Calculated properties

r2SCAN meta-GGA predicts that Ru replacing Cu (Ru_Cu) in CuN2P (I-42d, tetragonal) (6.25% Ru doping) (remark: doubtful: the run may have ended in a false, metastable or unconverged electronic or spin state) has a calculated maximum bandgap in the neighbourhood of the Fermi energy of 0.634 eV and a calculated ε(lowest unoccupied) − ε(highest occupied) of 0.000 eV.